Calculated properties

r²SCAN predicts that monoclinic ZrO2, space group P21/c, doped with erbium (18.8% of cation sites) and containing 4.69% compensating oxygen vacancies (zero external stress, random alloy modelled by one Zr26Er6O61 SQS) (remark: not checked against measurements) has a minimum pseudocubic lattice parameter of 5.217 Å, a pseudocubic lattice parameter bpc, with apc ≤ bpc ≤ cpc of 5.241 Å and a longest pseudocubic lattice constant of 5.361 Å.
PBEsol predicts that Lu-doped tetragonal (P42/nmc) ZrO2 with Lu on 6.25% of cation sites and compensating vacancies on 1.56% of O sites (polar-phase (111) in-plane lattice, ε∥ = +2%, this phase in its lowest-energy epitaxial orientation, single quasirandom Zr30Lu2O63 supercell) (remark: not checked against measurements; the tetragonal cell is distorted, and is tetragonal only on average) has a minimum pseudocubic lattice parameter of 5.114 Å, a pseudocubic lattice parameter bpc, with apc ≤ bpc ≤ cpc of 5.122 Å and a longest pseudocubic lattice constant of 5.217 Å.
r²SCAN gives Hf0.5Zr0.5O2 in space group Pca2₁ (No. 29) (polar-phase (001) in-plane lattice, ε∥ = -3%, this phase in its lowest-energy epitaxial orientation, single quasirandom Hf16Zr16O64 supercell) (remark: not checked against measurements) a minimum pseudocubic lattice parameter of 4.899 Å, a pseudocubic lattice parameter bpc, with apc ≤ bpc ≤ cpc of 5.109 Å and a longest pseudocubic lattice constant of 5.320 Å.
r²SCAN predicts that Ta,N-codoped monoclinic HfO2 (P21/c) with Ta on 12.5% of cation sites and N on 6.25% of anion sites (zero external stress, random alloy modelled by one Hf28Ta4O60N4 SQS) (remark: not checked against measurements) has a minimum pseudocubic lattice parameter of 5.098 Å, a pseudocubic lattice parameter bpc, with apc ≤ bpc ≤ cpc of 5.157 Å and a longest pseudocubic lattice constant of 5.292 Å.
r²SCAN predicts that Sc-doped tetragonal (P42/nmc) Hf0.5Zr0.5O2 with Sc on 6.25% of cation sites and compensating vacancies on 1.56% of O sites (polar-phase (001) in-plane lattice, ε∥ = -3%, this phase in its lowest-energy epitaxial orientation, single quasirandom Hf15Zr15Sc2O63 supercell) (remark: not checked against measurements) has a minimum pseudocubic lattice parameter of 4.899 Å, a pseudocubic lattice parameter bpc, with apc ≤ bpc ≤ cpc of 5.099 Å and a longest pseudocubic lattice constant of 5.233 Å.
PBEsol predicts that tetragonal (P42/nmc) ZrO2 with Ca on 3.12% of the cation sites, compensating vacancies on 1.56% of the O sites and uncompensated vacancies on 3.12% of the O sites (stress-free, one quasi-random Zr31CaO61 cell) (remark: not checked against measurements) has a minimum pseudocubic lattice parameter of 5.073 Å, a pseudocubic lattice parameter bpc, with apc ≤ bpc ≤ cpc of 5.074 Å and a longest pseudocubic lattice constant of 5.159 Å.
r²SCAN gives Gd-doped tetragonal (P42/nmc) ZrO2 with Gd on 6.25% of cation sites and compensating vacancies on 1.56% of O sites (polar-phase (001) in-plane lattice, ε∥ = -1%, this phase in its lowest-energy epitaxial orientation, single quasirandom Zr30Gd2O63 supercell) (remark: not checked against measurements) a minimum pseudocubic lattice parameter of 5.048 Å, a pseudocubic lattice parameter bpc, with apc ≤ bpc ≤ cpc of 5.135 Å and a longest pseudocubic lattice constant of 5.239 Å.
LDA gives tetragonal (P42/nmc) ZrO2 with Si on 6.25% of the cation sites (clamped to the polar phase's (001) plane at -3% biaxial strain, in its own lowest orientation, one quasi-random Zr30Si2O64 cell) (remark: not checked against measurements; the tetragonal cell is distorted, and is tetragonal only on average) a minimum pseudocubic lattice parameter of 4.854 Å, a pseudocubic lattice parameter bpc, with apc ≤ bpc ≤ cpc of 5.080 Å and a longest pseudocubic lattice constant of 5.197 Å.
r2SCAN+rVV10 gives HfO2 in the antipolar Pbca structure with a cation-site Si doping level of 12.5% (zero external stress, random alloy modelled by one Hf28Si4O64 SQS) (remark: not checked against measurements) a minimum pseudocubic lattice parameter of 4.974 Å, a pseudocubic lattice parameter bpc, with apc ≤ bpc ≤ cpc of 5.050 Å and a longest pseudocubic lattice constant of 5.135 Å.
r²SCAN gives the antipolar Pbca phase of HfO2 with Co substituted on 6.25% of the cation sites and 3.12% of the O sites vacant for charge compensation (zero external stress, random alloy modelled by one Hf30Co2O62 SQS) (remark: not checked against measurements) a minimum pseudocubic lattice parameter of 4.996 Å, a pseudocubic lattice parameter bpc, with apc ≤ bpc ≤ cpc of 5.081 Å and a longest pseudocubic lattice constant of 5.218 Å.
r²SCAN gives monoclinic (P21/c) ZrO2 with Sc on 6.25% of the cation sites and compensating vacancies on 1.56% of the O sites (clamped to the polar phase's (001) plane at +1% biaxial strain, in its own lowest orientation, one quasi-random Zr30Sc2O63 cell) (remark: not checked against measurements) a minimum pseudocubic lattice parameter of 5.121 Å, a pseudocubic lattice parameter bpc, with apc ≤ bpc ≤ cpc of 5.274 Å and a longest pseudocubic lattice constant of 5.329 Å.
PBEsol predicts that Ga-doped tetragonal (P42/nmc) ZrO2 with Ga on 6.25% of cation sites and compensating vacancies on 1.56% of O sites (polar-phase (111) in-plane lattice, ε∥ = +3%, this phase in its lowest-energy epitaxial orientation, single quasirandom Zr30Ga2O63 supercell) (remark: not checked against measurements; the tetragonal cell is distorted, and is tetragonal only on average) has a minimum pseudocubic lattice parameter of 5.109 Å, a pseudocubic lattice parameter bpc, with apc ≤ bpc ≤ cpc of 5.118 Å and a longest pseudocubic lattice constant of 5.243 Å.
LDA gives polar orthorhombic (Pca21) ZrO2 with Sr on 3.12% of the cation sites and compensating vacancies on 1.56% of the O sites (polar-phase (111) in-plane lattice, ε∥ = -2%, this phase in its lowest-energy epitaxial orientation, single quasirandom Zr31SrO63 supercell) (remark: not checked against measurements) a minimum pseudocubic lattice parameter of 4.987 Å, a pseudocubic lattice parameter bpc, with apc ≤ bpc ≤ cpc of 5.020 Å and a longest pseudocubic lattice constant of 5.180 Å.
r²SCAN gives monoclinic (P21/c) Hf0.5Zr0.5O2 with La on 6.25% of the cation sites and compensating vacancies on 1.56% of the O sites (clamped to the polar phase's (001) plane at +1% biaxial strain, in its own lowest orientation, one quasi-random Hf15Zr15La2O63 cell) (remark: not checked against measurements) a minimum pseudocubic lattice parameter of 5.128 Å, a pseudocubic lattice parameter bpc, with apc ≤ bpc ≤ cpc of 5.274 Å and a longest pseudocubic lattice constant of 5.351 Å.
HSE06 predicts that gadolinium and scandium co-doped monoclinic Hf0.5Zr0.5O2 (P21/c) on 3.12% and 3.12% of cation sites respectively, with 1.56% of O sites vacant for charge compensation (zero external stress, random alloy modelled by one Hf15Zr15GdScO63 SQS) (remark: not checked against measurements) has a minimum pseudocubic lattice parameter of 5.155 Å, a pseudocubic lattice parameter bpc, with apc ≤ bpc ≤ cpc of 5.199 Å and a longest pseudocubic lattice constant of 5.313 Å.
LDA gives ZrO2 in the antipolar Pbca structure with a cation-site Ge doping level of 6.25% (polar-phase (001) in-plane lattice, ε∥ = -1%, this phase in its lowest-energy epitaxial orientation, single quasirandom Zr30Ge2O64 supercell) (remark: not checked against measurements) a minimum pseudocubic lattice parameter of 4.948 Å, a pseudocubic lattice parameter bpc, with apc ≤ bpc ≤ cpc of 5.030 Å and a longest pseudocubic lattice constant of 5.176 Å.
LDA gives antipolar orthorhombic (Pbca) ZrO2 with Ba on 3.12% of the cation sites and compensating vacancies on 1.56% of the O sites (stress-free, one quasi-random Zr31BaO63 cell) (remark: not checked against measurements) a minimum pseudocubic lattice parameter of 4.988 Å, a pseudocubic lattice parameter bpc, with apc ≤ bpc ≤ cpc of 5.061 Å and a longest pseudocubic lattice constant of 5.230 Å.
LDA predicts that the nonpolar orthorhombic Pbcn polymorph of HfO2 at cation fractions of 3.12% In and 3.12% Nb (zero external stress, random alloy modelled by one Hf30InNbO64 SQS) (remark: not checked against measurements) has a minimum pseudocubic lattice parameter of 4.878 Å, a pseudocubic lattice parameter bpc, with apc ≤ bpc ≤ cpc of 5.147 Å and a longest pseudocubic lattice constant of 5.649 Å.
r²SCAN gives antipolar orthorhombic (Pbca) Hf0.5Zr0.5O2 with Ge on 6.25% of the cation sites (clamped to the polar phase's (001) plane at -1% biaxial strain, in its own lowest orientation, one quasi-random Hf15Zr15Ge2O64 cell) (remark: not checked against measurements) a minimum pseudocubic lattice parameter of 4.978 Å, a pseudocubic lattice parameter bpc, with apc ≤ bpc ≤ cpc of 5.070 Å and a longest pseudocubic lattice constant of 5.249 Å.
r2SCAN+rVV10 gives In+Nb co-substituted ZrO2 with the tetragonal P42/nmc structure (cation-site fractions: 3.12% In, 3.12% Nb) (zero external stress, random alloy modelled by one Zr30InNbO64 SQS) (remark: not checked against measurements) a minimum pseudocubic lattice parameter of 5.081 Å, a pseudocubic lattice parameter bpc, with apc ≤ bpc ≤ cpc of 5.082 Å and a longest pseudocubic lattice constant of 5.211 Å.
r²SCAN predicts that monoclinic HfO2, space group P21/c, doped with magnesium (3.12% of cation sites) and containing 1.56% compensating oxygen vacancies (zero external stress, random alloy modelled by one Hf31MgO63 SQS) (remark: not checked against measurements) has a minimum pseudocubic lattice parameter of 5.118 Å, a pseudocubic lattice parameter bpc, with apc ≤ bpc ≤ cpc of 5.173 Å and a longest pseudocubic lattice constant of 5.292 Å.
PBEsol gives Al-doped orthorhombic Pbcn HfO2 with 6.25% of cation sites doped and charge-compensating O vacancies on 1.56% of O sites (polar-phase (001) in-plane lattice, ε∥ = -1%, this phase in its lowest-energy epitaxial orientation, single quasirandom Hf30Al2O63 supercell) (remark: not checked against measurements) a minimum pseudocubic lattice parameter of 4.948 Å, a pseudocubic lattice parameter bpc, with apc ≤ bpc ≤ cpc of 5.167 Å and a longest pseudocubic lattice constant of 5.608 Å.
r2SCAN+rVV10 gives P42/nmc-phase ZrO2 with 12.5% Si on the cation sublattice, dopants filling neighbouring cation planes one by one, the planes normal to the b axis of the polar phase (Zr28Si4O64 supercell, zero stress) (remark: not checked against measurements) a minimum pseudocubic lattice parameter of 4.994 Å, a pseudocubic lattice parameter bpc, with apc ≤ bpc ≤ cpc of 5.084 Å and a longest pseudocubic lattice constant of 5.131 Å.
r²SCAN predicts that antipolar orthorhombic (Pbca) Hf0.5Zr0.5O2 with Al on 6.25% of the cation sites, compensating vacancies on 1.56% of the O sites and uncompensated vacancies on 1.56% of the O sites (stress-free, one quasi-random Hf15Zr15Al2O62 cell) (remark: not checked against measurements) has a minimum pseudocubic lattice parameter of 5.010 Å, a pseudocubic lattice parameter bpc, with apc ≤ bpc ≤ cpc of 5.063 Å and a longest pseudocubic lattice constant of 5.217 Å.
LDA gives antipolar orthorhombic (Pbca) Hf0.5Zr0.5O2 with Ga on 3.12% of the cation sites, Sc on 3.12% of the cation sites and compensating vacancies on 1.56% of the O sites (stress-free, one quasi-random Hf15Zr15GaScO63 cell) (remark: not checked against measurements) a minimum pseudocubic lattice parameter of 4.964 Å, a pseudocubic lattice parameter bpc, with apc ≤ bpc ≤ cpc of 5.018 Å and a longest pseudocubic lattice constant of 5.180 Å.
r2SCAN+rVV10 gives HfO2 in the antipolar Pbca structure with a cation-site Ce doping level of 6.25% (polar-phase (111) in-plane lattice, ε∥ = -1%, this phase in its lowest-energy epitaxial orientation, single quasirandom Hf30Ce2O64 supercell) (remark: not checked against measurements) a minimum pseudocubic lattice parameter of 5.013 Å, a pseudocubic lattice parameter bpc, with apc ≤ bpc ≤ cpc of 5.054 Å and a longest pseudocubic lattice constant of 5.220 Å.
LDA gives Hf0.5Zr0.5O2:Si (6.25 cat%) in the monoclinic P21/c phase (polar-phase (001) in-plane lattice, ε∥ = +1%, this phase in its lowest-energy epitaxial orientation, single quasirandom Hf15Zr15Si2O64 supercell) (remark: not checked against measurements) a minimum pseudocubic lattice parameter of 5.029 Å, a pseudocubic lattice parameter bpc, with apc ≤ bpc ≤ cpc of 5.098 Å and a longest pseudocubic lattice constant of 5.279 Å.
r2SCAN+rVV10 predicts that Sc-doped tetragonal (P42/nmc) HfO2 with Sc on 12.5% of cation sites and compensating vacancies on 3.12% of O sites (polar-phase (111) in-plane lattice, ε∥ = -2%, this phase in its lowest-energy epitaxial orientation, single quasirandom Hf28Sc4O62 supercell) (remark: not checked against measurements; the tetragonal cell is distorted, and is tetragonal only on average) has a minimum pseudocubic lattice parameter of 5.045 Å, a pseudocubic lattice parameter bpc, with apc ≤ bpc ≤ cpc of 5.049 Å and a longest pseudocubic lattice constant of 5.123 Å.
PBEsol predicts that the polar Pca2₁ phase of Hf0.5Zr0.5O2 with 6.25 cat.% Ti (polar-phase (111) in-plane lattice, ε∥ = -2%, this phase in its lowest-energy epitaxial orientation, single quasirandom Hf15Zr15Ti2O64 supercell) (remark: not checked against measurements) has a minimum pseudocubic lattice parameter of 4.987 Å, a pseudocubic lattice parameter bpc, with apc ≤ bpc ≤ cpc of 5.001 Å and a longest pseudocubic lattice constant of 5.185 Å.
LDA predicts that tetragonal (P42/nmc) HfO2 with Nb on 12.5% of the cation sites and N on 6.25% of the anion sites (stress-free, one quasi-random Hf28Nb4O60N4 cell) (remark: not checked against measurements) has a minimum pseudocubic lattice parameter of 5.005 Å, a pseudocubic lattice parameter bpc, with apc ≤ bpc ≤ cpc of 5.005 Å and a longest pseudocubic lattice constant of 5.124 Å.
PBEsol predicts that antipolar orthorhombic (Pbca) HfO2 with Ti on 6.25% of the cation sites (clamped to the polar phase's (111) plane at -1% biaxial strain, in its own lowest orientation, one quasi-random Hf30Ti2O64 cell) (remark: not checked against measurements) has a minimum pseudocubic lattice parameter of 4.960 Å, a pseudocubic lattice parameter bpc, with apc ≤ bpc ≤ cpc of 5.015 Å and a longest pseudocubic lattice constant of 5.190 Å.
LDA predicts that monoclinic (P21/c) ZrO2 with Ti on 12.5% of the cation sites (clamped to the polar phase's (111) plane at 0% biaxial strain, in its own lowest orientation, one quasi-random Zr28Ti4O64 cell) (remark: not checked against measurements; the monoclinic phase is strongly distorted) has a minimum pseudocubic lattice parameter of 5.008 Å, a pseudocubic lattice parameter bpc, with apc ≤ bpc ≤ cpc of 5.107 Å and a longest pseudocubic lattice constant of 5.323 Å.